Computed values

| crystal | space group | system | functional | remark | result |
|---|---|---|---|---|---|
| amorphous In-Zn oxide (In:Zn = 2:1) | - | Zn atom (bonded to 4 O; 3.42 Å from the defect) at an O vacancy holding one H (charge +1; as H on metal; the missing O was bonded to 2 In and 2 Zn; nearest metals In at 2.1 Å, Zn at 2.2 Å, Zn at 2.6 Å, In at 2.6 Å and Zn at 3.3 Å) | HSE06 on r2SCAN geometries | such values missed their lab check; a learned potential made the glass | ⁶⁷Zn quadrupole coupling constant (C_Q) 32.2 MHz |
| unsupported (011) nanosheet comprising 4 cationic layers of orthorhombic Pca21-HfO₂ | - | polar c axis, OH⁻ groups added to the positive face and H⁺ ions to the negative face, 1 of each per 37 Å² surface cell | r2SCAN+rVV10 | not checked against measurements | (d_1,2 − d_bulk)/d_bulk for cation planes numbered from the +P face -24.6 %; (d_2,3 − d_bulk)/d_bulk for cation planes numbered from the +P face 15.1 %; (d_3,4 − d_bulk)/d_bulk for cation planes numbered from the +P face -13.4 % |
| Ni_5/θ-TaN(0001):NH (1 ML, on the next N sites) | - | most favorable lying-down configuration | DFT-PBEsol | a lower flat form between the capping groups may have been missed; the program warned about an electronic state; the flat form may be barely stable, or a saddle; an idealized termination | r_min(Ni-Ni) within the cluster 2.16 Å; nearest-neighbor distance to a surface H atom 2.10 Å; overall charge state of the cluster from Bader charge analysis -0.23 e; total Hirshfeld spin moment of the cluster 5.3 Bohr magnetons; adhesion energy from a single-point free-cluster reference at the supported geometry (positive if bound) 0.99 eV |
| Si (elemental silicon) | Fd3̄m | Si vacancy in the core of the 90° partial dislocation of Shockley type, Burgers vector 1/6⟨112⟩, line along ⟨110⟩, glide plane (111), core structure: glide set, with the single-period reconstruction, one defect per 15.4 Å of line | HSE06 on r2SCAN geometries | not checked against measurements | most stable charge state at the dislocation core with the Fermi level at mid-gap 0.00 e; most stable charge state in the bulk with the Fermi level at mid-gap 0.00 e; ε(+2/+1) − E_VBM in the bulk 0.08 eV; ε(+1/0) − E_VBM in the bulk 0.12 eV; ε(0/-1) − E_VBM in the bulk 0.79 eV; ε(-1/-2) − E_VBM in the bulk 0.94 eV |
| reaction Co(Me-amd)* + H* → Co* + HMe-amd* on Al/Co-terminated CoAl(110) | - | HMe-amd: N,N'-dimethylacetamidine, Me-amd: N,N'-dimethylacetamidinate | harmonic transition-state theory on rev-vdW-DF2 | this method missed its lab check on barriers; the program warned about an electronic state | base-10 logarithm of the per-site forward rate constant in s⁻¹ at 200 °C and unit coverages -1.2; base-10 logarithm of the per-site forward rate constant in s⁻¹ at 300 °C and unit coverages 1.4; base-10 logarithm of the per-site forward rate constant in s⁻¹ at 400 °C and unit coverages 3.2; log10(k_rev/s⁻¹) at 300 °C, per site at unit coverages 6.7 |
| amorphous In-Ga-Zn-O (In:Ga:Zn = 3:2:1) | - | metal with a share of the trapped electrons at an O vacancy holding one H (charge -1; with two electrons trapped on metals) | DFT-r2SCAN | such values missed their lab check, which had only other elements; a learned potential made the glass; most sites may ionize in a larger cell; some sites include a lasting rearrangement of the glass; most sites are probably less stable than at charge +1 | average magnitude of C_Q = e²qQ/h for ¹¹⁵In over 9 sites where the species is In 267 MHz; lowest absolute value of C_Q(¹¹⁵In) across 9 sites occupied by indium 134 MHz; highest absolute value of C_Q(¹¹⁵In) across 9 sites occupied by indium 422 MHz; variability (1 SD) in the magnitude of the ¹¹⁵In QCC (C_Q) across 9 In-occupied sites 98 MHz |
| pristine Mo(110) | - | reaction [C4H9O3P]H* + MoOCl4 → [C4H9O3P]MoOCl3* + HCl at a full inhibitor layer of butylphosphonic acid (bound by BuPO3H2 → PC4H10O3* + ½ H2; 5.9 per nm²), less one molecule per cell,, lateral cell area 1.54 nm², under 10 Pa of gas | transition-state theory on rev-vdW-DF2//r2SCAN+rVV10 | not checked against measurements; each molecule is taken to wait as the bound ion; from a constrained structure, not a true saddle; its electronic state is in doubt; the adsorbed precursor is ionized, so this holds only at about one per cell; the reference layer relaxed to a lower form; with estimated vibrations | base-10 logarithm of the unimolecular rate constant from the adsorbed state in s⁻¹ at 400 °C -13.6 |
| Ce-doped polar orthorhombic HfO₂ (Pca2₁) with Ce on 6.25% of cation sites | - | film orientation (001), biaxial strain 0%, alloy model: one Hf₃₀Ce₂O₆₄ SQS, domain state: single, tensor axes: 1 = long axis, 3 = P direction from the fluorite reference | DFT (LDA) | not checked against measurements | piezoelectric charge constant d33,f of a clamped film, perpendicular to the film plane -3.98 pm/V |
| aqueous [Cu(C2H4NO2)(H2O)4]⁺ | - | octahedral, doublet, ligand bound by 1 amine N and 1 carboxyl O; ligand, in any protonation state: glycinate | B3LYP-D4/C-PCM with no outer waters | - | O–H bond length of the H with the most positive partial charge 0.972 Å; zero point energy EZP 437.8 kJ mol⁻¹; coordination number of copper 6 |
| the reaction BH2OC(CF3)(CHC(CF3)(O))* → BHOC(CF3)(CHC(CF3)(O))* + H* on Ru(0001) | - | - | r2SCAN+rVV10//rev-vdW-DF2 | not checked against measurements | ΔrE for separately adsorbed species -0.26 eV |
| amorphous InGaZnO4 of low density (5.24 g/cm³) | - | In atom (bonded to 6 O at 2.08 to 2.54 Å), defect-free, quenched sample 5 | LAK on r2SCAN geometries | such values missed their lab check, which had only other elements; a learned potential made the glass | ¹¹⁵In quadrupolar coupling constant C_Q 157 MHz |
| surface reaction MoO₂(NH)Cl(ads) → MoO₂Cl(ads) + NH(ads) on Mo/N-terminated β-Mo₂N(001) | - | - | harmonic transition-state theory on RPBE//rev-vdW-DF2 | - | log10(k_rev/s⁻¹) at 300 °C, per site at unit coverages 4.9 |
| YZn5 | P6/mmm | r2SCAN structure | DFT-HSE06 | - | ρλ along the a axis at constant λ 14.6 ×10⁻¹⁶ Ω m²; c-axis ρ₀λ figure of merit in the constant-mean-free-path approximation 13.2 ×10⁻¹⁶ Ω m²; product of bulk resistivity and electron mean free path ρ0λ (constant λ, conductivity averaged over directions) 14.1 ×10⁻¹⁶ Ω m² |
| reaction HfBr* → Hf* + Br* on Si-terminated HfSi(210) (axes b < c < a) | - | - | harmonic transition-state theory on optB88-vdW//rev-vdW-DF2 | the same calculation in rev-vdW-DF2 missed its lab check on barriers | log10 of the forward rate coefficient in s⁻¹ at 200 °C 2.0; log10 of the forward rate coefficient in s⁻¹ at 300 °C 3.8; log10 of the forward rate coefficient in s⁻¹ at 400 °C 5.1; log10(k_rev/s⁻¹) at 300 °C, per site at unit coverages 11.8 |
| gas-phase EI fragmentation pathway CH₃CHFCH₃ + e⁻ → [CH₃CHF]⁺ + CH₃ + 2e⁻ | - | parent molecule: 2-fluoropropane | ωB97M-V//ωB97X-D3(BJ) | - | thermochemical threshold at 0 K 11.66 eV |
| HfCl4 adsorbed on β-Si3N4(0001) with 6.0 Si-H and 6.0 NH per nm² | - | coverage 0.67 per nm², intact | ωB97M-V//r2SCAN+rVV10 | not checked against measurements | Ead (negative values indicate attraction to the surface) -0.74 eV |